ordered Ga$_{0.8}$Al$_{0.2}$P$_{0.4}$As$_{0.6}$ (R3m) by PET-OMat-S (machine-learned potential) → bulk modulus 66 GPa
MgO, +1.5% (111) biaxial strain by GW (G0W0 from PBE) → computed band gap 6.81 eV [experiment: unstrained MgO (Fm-3m): band gap 7.8 eV (direct)]